DFT results

- AsIn₆Sb₅ (space group Amm2): GGA-PBEsol density of states within about 0.4 eV of the Fermi energy 0.348 states/eV per atom